Q: What does r2SCAN ΔSCF on r2SCAN+rVV10 geometries give for a Cl atom (bonded to Si; accepting 2 H bonds from O; one of 2 alike) of intact adsorbed SiCl4 on AlN(0001) with 0.75 ML OH and 0.25 ML H2O together capping every top Al atom (coverage 1.00 × 10¹⁴ cm⁻²) (remark: not checked against measurements; the slab has an unscreened polarization field; the surface is metastable, as it has a lower form; partly dissociated, with a bond stretched by over 18%; a bond of the surface opens)?
A: The ΔBE(Cl 2p3/2) vs. Cl bonded to Si in SiCl4(g) is -3.40 eV, the initial-state component of the Cl 2p3/2 binding energy shift with respect to Cl bound to Si in gaseous SiCl4 is -2.00 eV and the screening contribution to the Cl 2p3/2 binding energy shift with respect to Cl bound to Si in gaseous SiCl4 is -1.40 eV.

Task: estimate the PBEsol ΔSCF on r2SCAN+rVV10 geometries result for a Cl atom (bonded to B) of intact adsorbed BCl3 on amorphous HfO2 surface at a coverage of 6.7 F atoms per nm² (coverage 0.84 × 10¹⁴ cm⁻²) (remark: not checked against measurements; one small patch, and a learned potential made the glass; the surface is metastable, as it has a lower form).
Answer: ΔBE(Cl 2p3/2) vs. Cl bonded to B in BCl3(g) -2.31 eV